PBE0-D3(BJ)//ωB97X-D3(BJ) predicts that the gas-phase dissociative electron attachment e⁻ + AlH(vinyl) → Al(vinyl) + H⁻ (remark: not checked against measurements) has a thermochemical threshold energy at 0 K of 1.42 eV. ωB97M-V//ωB97X-D3(BJ) predicts that the gas-phase ion-pair formation e⁻ + TiCp2 → TiCp⁺ + Cp⁻ + e⁻ (remark: not checked against measurements) has a thermochemical threshold energy at 0 K of 8.50 eV.